Calculated properties

[a mean-field microkinetic model on rev-vdW-DF2 (worse than guessing on published processes)] thermal ALD of Ru on Ru(0001) from Ru(PF3)5, then O3, doses: 10 Pa for 2 s then 100 Pa for 10 s, with 5 s purges (remark: this model missed its lab check; no growth of Ru, with solid RuO2 favoured; that may be false, as this functional puts deposition too far uphill): net Ru loading per cycle at T = 300 °C = 0.016 atoms/nm², net Ru loading per cycle at T = 400 °C = 0.043 atoms/nm²